Simulation summary

Crystal & Symmetry & Theory & Result \\
\hline
MgGeF₆ (magnesium hexafluorogermanate) & P3̄1c & hybrid DFT (HSE06) & photon energy at which the absorption coefficient reaches 10 μm⁻¹ 9.149 eV; reflectance at 589 nm 2.559 %; n(589 nm) 1.381; k at 589 nm 0.000; n(193 nm) 1.441; k at 193 nm 0.000 \\
Hf₂CoCu₃Al₂ & P3m1 & optB88-vdW & density of states within about 0.2 eV of the Fermi energy 0.542 states/eV per atom \\